## F4FrHg (space group C2/c)
r²SCAN results
effective mass of electrons along the crystallographic b axis: 3.6 m_0
electron effective mass along c: 3.6 m_0

## InNaO3Rb2 (space group Cmme)
r²SCAN results
occupation n_4p per Rb atom: 5.9
occupied Rb 4p band center relative to the valence band maximum: -10.12 eV
occupation n_5s per In atom: 0.7
occupied In 5s band center relative to the valence band maximum: -4.87 eV
occupation n_5p per In atom: 0.9
occupied In 5p band center relative to the valence band maximum: -1.93 eV

## CsH2NaS2 (space group I4/m)
r2SCAN shifted to the HSE06 gap results
RI (long-wavelength limit): 1.75
electronic contribution to the dielectric constant: 3.05
index of refraction n for 589 nm light: 1.79
Δn(λ → ∞): 0.023
Δn(589 nm): 0.024
Abbe coefficient: 27

## I4Rb2Zn (space group P21/m)
r2SCAN+rVV10 results
main component Vzz of the EFG tensor at Zn: 0.58 ×10²¹ V/m²
Zn-site field-gradient asymmetry parameter: 0.42
absolute value of the nuclear quadrupole coupling constant of zinc: 1.72 MHz
highest Zn NQR frequency: 0.501 MHz

## FeMgNiO9P2 (space group Pnma)
r2SCAN+U shifted to the HSE06 gap results
RI (long-wavelength limit): 2.46
electronic contribution to the dielectric constant: 6.07
index of refraction n for 589 nm light: 1.32
Δn(λ → ∞): 0.347
Δn(589 nm): 0.392
threshold energy for direct absorption of 1 per micrometer: 1.27 eV

## NpCm2O6 (space group P-3m1)
r2SCAN+U results
calculated electronic band gap: 0.0 eV

## La3Ir4Ga7 (space group C2/m)
r²SCAN results
bare intraband plasma frequency ħω_p: 3.25 eV
minimum unscreened ħω_p over polarizations: 2.25 eV
lowest plasmon excitation energy: 14.36 eV
−ε′/ε″ (633 nm): 0.05
absorptance averaged over the solar spectrum in the opaque limit: 41 %
luminous transmittance T_lum for a 10 nm thin film: 23 %

## Br6KRuTl2 (space group R-3)
r2SCAN+rVV10 results
shortest Ru–Br bond length: 2.51 Å
shortest K–Br bond length: 3.16 Å
shortest Tl–Br bond length: 3.34 Å

## LuRh4B4 (space group P42/nmc)
r²SCAN results
wavelength of the reflectance dip: 490 nm
reflectance at the local minimum of the reflection spectrum: 48 %

## MnTaV2O8 (space group Cmmm)
r2SCAN+U results
absolute value of the spin moment μS at the Mn site (SOC included): 3.42 μB
absolute value of the spin moment μS at the V site (SOC included): 0.89 μB
spin contribution to the total magnetic moment with SOC: 6.00 μB per formula unit

## CaGa (space group Pnma)
r²SCAN results
450 nm reflectance: 43 %
550 nm reflectance: 47 %
633 nm reflectance: 55 %
650 nm reflectance: 56 %

## BaP2Rh5 (space group Immm)
r²SCAN results
imaginary dielectric function ε2 (interband only) at 0.5 eV: 33
imaginary dielectric function ε2 (interband only) at 0.75 eV: 42
imaginary dielectric function ε2 (interband only) at 1 eV: 45
imaginary dielectric function ε2 (interband only) at 1.25 eV: 36
imaginary dielectric function ε2 (interband only) at 1.5 eV: 31
imaginary dielectric function ε2 (interband only) at 2 eV: 22

## AgBC4N4 (space group P-43m)
r²SCAN results
rigidity modulus: 3.1 GPa
modulus of elasticity in tension: 9.0 GPa
ν: 0.46
mass per unit volume: 1.95 g/cc
K: 36.5 GPa
universal elastic anisotropy index: 1.7
expt.: density = 1.964 g/cm³ (cubic, X-ray density)

## AsMgNi (space group Pnma)
r²SCAN results
DOS at EF: 0.46 per eV per atom

## AlMnY (space group Imma)
r²SCAN results
remark: metallic, and in good metals electrons carry most of the heat
ratio of bulk modulus to shear modulus: 1.35
longitudinal wave velocity: 5.44 km/s
speed of sound (transverse waves): 3.32 km/s
average sound speed v_avg: 3.67 km/s
Debye characteristic temperature: 401 K
lower limit of lattice thermal conductivity: 0.91 W m-1 K-1

## Al3B2Fe4 (space group P4/mmm)
r²SCAN results
rigidity modulus: 141 GPa
modulus of elasticity in tension: 338 GPa
ν: 0.20
mass per unit volume: 5.98 g/cc
K: 188 GPa
universal elastic anisotropy index: 0.01

## Au3Te4Zr (space group P-43m)
r2SCAN+rVV10 results
bare intraband plasma frequency ħω_p: 2.69 eV
lowest plasmon excitation energy: 13.26 eV
absorptance averaged over the solar spectrum in the opaque limit: 67 %
luminous transmittance T_lum for a 10 nm thin film: 37 %
mean imaginary dielectric constant ε₂ due to interband transitions at wavelengths of 800 to 2500 nm: 5.3

## BiCu2Sc2 (space group P4/mbm)
r²SCAN results
atomic volume: 19 Å3/atom

## C10H10Cl2N2 (space group P-1)
r2SCAN+rVV10 results
C11: 17.7 GPa
C12: 6.6 GPa
C13: 9.3 GPa
C22: 34.6 GPa
C23: 4.2 GPa
C33: 16.1 GPa

## HfSn4V6 (space group R-3m)
r²SCAN results
atomic volume: 17 Å3/atom

## Al2GaRh5 (space group Pbam)
r²SCAN results
imaginary dielectric function ε2 (interband only) at 0.5 eV: 88
imaginary dielectric function ε2 (interband only) at 0.75 eV: 70
imaginary dielectric function ε2 (interband only) at 1 eV: 49
imaginary dielectric function ε2 (interband only) at 1.25 eV: 37
imaginary dielectric function ε2 (interband only) at 1.5 eV: 36
imaginary dielectric function ε2 (interband only) at 2 eV: 25

## Au2Ba8PdPt (space group P2/m)
r²SCAN results
ħω_p: 1.98 eV
r.m.s. Fermi speed: 3.57 ×10⁵ m/s
bulk resistivity × electron mean free path: 46.1 ×10⁻¹⁶ Ω m²
smallest principal plasma frequency: 1.92 eV
maximum plasma energy ħω_p: 2.09 eV
product of resistivity and electron mean free path along the most favourable axis: 42.1 ×10⁻¹⁶ Ω m²

## Bi4Pd3Sr2 (space group I4/mmm)
r2SCAN+rVV10 results
ρλ along the worst axis: 212 ×10⁻¹⁶ Ω m²

## Al4Cu5Zn (space group P4/mmm)
r²SCAN results
ρλ along the worst axis: 14.0 ×10⁻¹⁶ Ω m²